DFT results

| compound | symmetry | system | method | remark | result |
|---|---|---|---|---|---|
| CuO (copper oxide) | P4_2/mmc | O_i^0 center, 32-atom supercell | DFT-PBE | - | density of states within about 0.4 eV of the Fermi level 0.531 states/eV per atom |
| TaSe2 (tantalum selenide) | - | Y_Ta center in a sheet, Y doping level: 25% | DFT-r2SCAN | doubtful: the average over energy may be far from the value at the Fermi level itself, and can even change the other way | density of states within about 0.4 eV of the Fermi level 0.331 states/eV per atom |
| Pt2SSe2Te | P3m1 | Cl substituting for Te, 25% Cl | PBE+D3(BJ) | doubtful: it relaxed to a cell whose proportions differ from the given one's by over 8% | density of states within about 0.4 eV of the Fermi level 0.324 states/eV per atom |
| ordered Sr1.5Ca1.5Hg2 | Amm2 | Al_Hg center (site 3 of 3), Al doping level: 25% | WC | - | density of states within about 0.4 eV of the Fermi level 0.915 states/eV per atom |
| L10 PtFe | - | Fe_Pt^0 center, +1.6% biaxial strain in the (001) plane, 32-atom supercell | DFT-PBE | - | density of states within about 0.4 eV of the Fermi level 0.842 states/eV per atom; spin polarisation near the Fermi level -53.47 %; net spin moment of the cell 56.25 μB; largest spin moment on one atom 2.993 μB |
| InAuAl2P4 (indium gold aluminum phosphide) | Pmm2 | - | revPBE+D3(BJ) | - | density of states within about 0.4 eV of the Fermi level 0.356 states/eV per atom |
| ordered Ba1.5Ca1.5Hg2 | Amm2 | - | DFT-r2SCAN | - | density of states within about 0.4 eV of the Fermi level 0.913 states/eV per atom |
| Ga2In3AsSb4 | R3m | Pb_In center (site 1 of 3), Pb doping level: 16.7% | DFT (LDA) | - | density of states within about 0.4 eV of the Fermi level 0.180 states/eV per atom |
| Mo3CrN4 (molybdenum chromium nitride) | P-3m1 | - | DFT-r2SCAN | doubtful | density of states within about 0.4 eV of the Fermi level 0.485 states/eV per atom |
| MoTaTe4 | P-6m2 | - | DFT-PBE | - | density of states within about 0.4 eV of the Fermi level 0.434 states/eV per atom |
| theta-Ga2Cu | - | (001) biaxial strain, ε_∥ = -0.75% | DFT-PBEsol | - | density of states within about 0.4 eV of the Fermi level 0.263 states/eV per atom |
| Ba2ZrTaO6 (barium zirconium tantalum oxide) | Fm-3m | - | DFT-PBEsol | doubtful | density of states within about 0.4 eV of the Fermi level 0.176 states/eV per atom |
| VMoS2Se2 | P3m1 | H_i^0 center, 24-atom supercell | r2SCAN+rVV10 | - | density of states within about 0.4 eV of the Fermi level 0.136 states/eV per atom; spin polarisation near the Fermi level -27.99 %; net spin moment of the cell 2.576 μB; largest spin moment on one atom 0.902 μB |
| Ga2AsSb | R3m | Te substituting for Sb (site 2 of 2), 1 in 8 | DFT-PBEsol | doubtful | density of states within about 0.4 eV of the Fermi level 0.108 states/eV per atom |
| TiMoS4 | P-6m2 | - | DFT-r2SCAN | - | density of states within about 0.4 eV of the Fermi level 0.168 states/eV per atom |
| YSc4N5 (yttrium scandium nitride) | I4/mmm | - | r2SCAN+D3(BJ) | - | density of states within about 0.4 eV of the Fermi level 0.016 states/eV per atom |
| CaN2 (calcium nitride) | I4/mmm | B_N center, on 1 of 16 sublattice sites | DFT-r2SCAN | - | density of states within about 0.4 eV of the Fermi level 0.439 states/eV per atom |
| ordered Ta0.6Nb0.4C | C2/m | - | DFT-PBEsol | - | density of states within about 0.4 eV of the Fermi level 0.330 states/eV per atom |
| ZrVN2 (zirconium vanadium nitride) | P-3m1 | Ti_Zr center, 1 in every 9, with -4.5% equibiaxial strain parallel to (0001) in the ordered crystal's frame | DFT-r2SCAN | - | density of states within about 0.4 eV of the Fermi level 0.529 states/eV per atom |
| VMnAlC (vanadium manganese aluminum carbide) | P-6m2 | Sn_Al center (next to 6 Al and 6 Mn), Sn doping level: 25% | DFT-PBEsol | - | density of states within about 0.4 eV of the Fermi level 0.784 states/eV per atom; spin polarisation near the Fermi level 4.42 %; net spin moment of the cell 5.591 μB; largest spin moment on one atom 1.364 μB |
| gamma′-Ni3Ti | - | - | DFT-PBE | doubtful | density of states within about 0.4 eV of the Fermi level 0.315 states/eV per atom |
| CoP3 (cobalt phosphide) | Im-3 | Ni_Co center, on 1 of 8 sublattice sites | DFT-PBE | doubtful | density of states within about 0.4 eV of the Fermi level 0.167 states/eV per atom |
| Cr2Te3 (chromium telluride) | R-3 | V_Cr^0 center (8-fold site), 30-atom supercell | DFT (LDA) | - | density of states within about 0.4 eV of the Fermi level 0.569 states/eV per atom; spin polarisation near the Fermi level 3.98 %; largest spin moment on one atom 2.523 μB |
| Cu3Al intermetallic | Pmmm | V_Cu^0 center (next to 4 Al and 8 Cu), 32-atom supercell | AM05 | - | density of states within about 0.4 eV of the Fermi level 0.289 states/eV per atom |